A sheet of GeS (germanium monosulfide) was studied in hybrid DFT (HSE06), where its E<sub>vac</sub> − E<sub>CBM</sub> equals 2.97 eV.
MgZnCl<sub>4</sub> (P2/m) was studied in PBE+D3(BJ), where its incompressibility equals 24 GPa.
Measurements on InS (Pnnm) find a band gap of 2.07 eV (orthorhombic, 4.2 K). Within PBE0@PBE, orthorhombic indium monosulfide is found to have a calculated band-gap energy of 2.14 eV.
Within DFT (PBEsol), SrCdSnH<sub>2</sub> (P3m1) is found to have a lattice constant a of 4.751 angstrom, a lattice constant c of 4.707 angstrom, a density of 5.790 g/cm3 and an average nearest-neighbour interatomic distance of 2.041 angstrom.
orthorhombic ZnSnN2 (Pna21) was studied in PET-OMat-S (machine-learned potential), where its formation energy from the elements equals -0.02 eV atom⁻¹.
In3AlPAs3 (R3m) was studied in DFT (LDA) (remark: doubtful: the gap is so narrow that the bands may be inverted), where its hole conductivity effective mass (directional harmonic mean) equals 0.062 m_e.
Within DFT (r2SCAN), K<sub>2</sub>SnAs<sub>2</sub> (Ibam) is found to have a cell volume per atom of 34.0 A^3/atom.
In the lab, CdIn2Se4 (phase not stated) shows a band gap of 1.55 eV (298 K). Within SCAN, spinel CdIn2Se4 (Fd-3m) is found to have a calculated band-gap energy of 0.45 eV.